First-principles data

According to r²SCAN, a Va_In^0 center in InMnS3Ti in Cmcm, no. 63 (36-site supercell) (remark: not the ground state) has a density of states within about 0.4 eV of the Fermi level of 0.394 states/eV per atom, a spin polarisation near the Fermi level of -38.39 %, a net spin moment of the cell of 21.61 μB and a largest spin moment on one atom of 3.754 μB.
At the r²SCAN level, AlAu2Pd5 in I4/mmm, no. 139 shows a density of states within about 0.4 eV of the Fermi level of 0.641 states/eV per atom.
At the optPBE-vdW level, a H_i^0 center in CuGaGeZr in P4/nmm, no. 129 (32-site supercell) shows a density of states within about 0.4 eV of the Fermi level of 0.457 states/eV per atom.
According to r²SCAN, a P_S center (next to 1 Ag and 3 In) in AgInS2 in Pmn21, no. 31 (sublattice concentration 1/16) has a density of states within about 0.4 eV of the Fermi level of 0.130 states/eV per atom.
At the SG4 level, a Bi_Cu center in orthorhombic Cu2GeSe3 in Imm2, no. 44 (sublattice concentration 1/10) (remark: doubtful: the average over energy may be far from the value at the Fermi level itself, and can even change the other way) shows a density of states within about 0.4 eV of the Fermi level of 0.228 states/eV per atom.
According to LDA (VWN), Al3Ru2 in I4/mmm, no. 139 has a density of states within about 0.4 eV of the Fermi level of 0.342 states/eV per atom.
At the HSE level, a Hf_Zr center in Al5Ni2Zr in I4/mmm, no. 139 (sublattice concentration 1/5) shows a density of states within about 0.4 eV of the Fermi level of 0.232 states/eV per atom.
At the GGA-PBEsol level, a Va_Ru^0 center (site 1 of 2) in PdRu4Ti5 in P4/mmm, no. 123 (40-site supercell) shows a density of states within about 0.4 eV of the Fermi level of 0.702 states/eV per atom.
According to rev-vdW-DF2, L12 Co3V has a density of states within about 0.4 eV of the Fermi level of 1.025 states/eV per atom.
According to SOGGA, a Va_Ag^0 center in AgZn4 in I4/mmm, no. 139 (25-site supercell) has a density of states within about 0.4 eV of the Fermi level of 0.283 states/eV per atom.
According to GAM, Co2NiPt in P4/mmm, no. 123 has a density of states within about 0.4 eV of the Fermi level of 1.145 states/eV per atom, a spin polarisation near the Fermi level of -75.17 % and a largest spin moment on one atom of 1.983 μB.
At the vdW-DF-cx level, a Se_Ta center (site 2 of 2) in 6R-S2Ta in R3m, no. 160 (sublattice concentration 1/8) shows a density of states within about 0.4 eV of the Fermi level of 0.405 states/eV per atom.
At the r²SCAN level, a Va_Y^0 center in GePRu2Y in I4mm, no. 107 (25-site supercell) shows a density of states within about 0.4 eV of the Fermi level of 0.409 states/eV per atom.
According to LDA, In substituting for Sn (site 1 of 2) in Cd3Sn4HgTe8 in C2/m (1 in 8) has a density of states within about 0.4 eV of the Fermi level of 0.311 states/eV per atom.
According to GGA-PBEsol, an Al_Nb^0 center in Heusler AlCo2Nb in Fm-3m, no. 225 (32-site supercell) has a density of states within about 0.4 eV of the Fermi level of 0.531 states/eV per atom, a spin polarisation near the Fermi level of 24.82 %, a net spin moment of the cell of 13.93 μB and a largest spin moment on one atom of 0.979 μB.
At the r²SCAN level, a Li_Zn center (site 2 of 3) in Ca2PdPt3Zn4 in P-4m2, no. 115 (sublattice concentration 1/16) shows a density of states within about 0.4 eV of the Fermi level of 0.290 states/eV per atom.